Calculated properties

Compound  Space group  Case  Method  Remark  Result
α-Al<sub>2</sub>O<sub>3</sub>  -  Si–Y defect pair (Si<sub>Al</sub>–Y<sub>Al</sub>), charge +1, atom: Y with 9 O at 2.05 to 2.99 Å, part of the defect  r²SCAN ΔSCF  such values missed their lab check, which had only other elements  core-level Y 3d binding-energy shift (relative to Y on Al's site at charge 0) 0.51 eV; initial-state part of the Y 3d shift (relative to Y on Al's site at charge 0) 0.55 eV; final-state (screening) part of the Y 3d shift (relative to Y on Al's site at charge 0) -0.04 eV
α-cristobalite SiO2(101) with 4.9 single silanols per nm²  -  band of the symmetric N-H stretch of NH2 bonded to Hf (one mode per cell) at the reacting site after the step O-HfI3* + NH3 → O-HfI2(NH2)* + HI (earlier: HfI4 binds at O-H and loses I as HI), 1.6 nm² cell  DFT-PBEsol  not checked against measurements; another conformer than in r2SCAN+rVV10; the product may have lower forms  infrared intensity (per cell, field normal to the surface) 0.3 km/mol
Ir  Fm-3m  (111) cleavage with W replacing Ir atoms at the fracture plane, 1 W per 4 primitive in-plane unit cells (planar density 3.91 × 10¹⁴ cm⁻²), electrically neutral cell, fracture plane between layers initially 2.22 Å apart  RPBE on rescaled r²SCAN geometries  the same calculation in r2SCAN missed its lab check  change in the relaxed work of separation per W atom (its segregation energy from the crystal to the new surface, negative if it embrittles) 0.49 eV; relative change in the relaxed work of separation (from the pure crystal's) 7.2 %
aqueous oxidation of the Si-Si bond of SiH2-SiH2 in the ring SiH2(SiH2)4 (a cluster model of amorphous silicon) by peracetic acid  -  3 additional explicit water molecules, 1 M etchant, stepwise oxidation  ωB97M-V/SMD//B3LYP-D4  this method missed its lab check  Gibbs energy barrier at 25 °C (largest rise from the reactants or any minimum reached first) 105.2 kJ/mol; log10 of the Eyring rate per bond in s⁻¹ (25 °C, 1 mol/L of etchant) -5.6; log10 of the second-order Eyring rate constant per bond in L mol⁻¹ s⁻¹ (25 °C, dilute limit) -5.6